DFT results

According to HSE06-D3(BJ)//r²SCAN+rVV10, the reaction O-MoCl4* + HCOOH → O-MoCl3(O2CH)* + HCl (co-reactant's ligand exchange; following O-H* + MoCl5 → O-MoCl4* + HCl; the grafted Mo is bonded to one O of the surface) on α-cristobalite SiO$_2$(101) with 4.9 single Si-OH groups per nm² (1.63 nm² supercell) (remark: not checked against measurements) has an adsorption energy before reaction (negative if bound) of -0.81 eV, an energy of reaction between isolated reactants and isolated products of 0.07 eV and a reaction energy to the adsorbed product state, referenced to the separated reactants, before desorption of -0.05 eV.